GGA-PBEsol run on hexagonal hafnium diboride, -2.4% uniaxial deformation along [0001] (remark: doubtful) finished: c-axis electron-phonon resistivity at 300 K = 5.521 μΩ·cm; vs measured: unstrained HfB2 (hexagonal, P6/mmm): resistivity 8.8 μΩ cm (298 K)
GGA-PBEsol run on beryllium [P63/mmc], -2.4% uniaxial deformation along [0001] finished: c-axis electron-phonon resistivity at 300 K = 3.824 μΩ·cm, λ = 0.176, electron mean free path at 300 K = 59.49 nm; vs measured: unstrained Be (P63/mmc): resistivity 3.58 μΩ cm (single crystal, along c, at normal temperature), electron–phonon coupling constant 0.24 (recommended thermodynamic lambda)
GGA-PBEsol run on fcc calcium metal, +1% (111) biaxial strain (remark: doubtful) finished: c-axis electron-phonon resistivity at 300 K = 9.554 μΩ·cm, λ = 0.140; vs measured: unstrained Ca (Fm-3m): resistivity 3.45 μΩ cm (given as electrical conductivity)
r²SCAN run on NiAs-type PtSb [P63/mmc] (remark: doubtful) finished: c-axis electron-phonon resistivity at 300 K = 21.78 μΩ·cm, λ = 0.661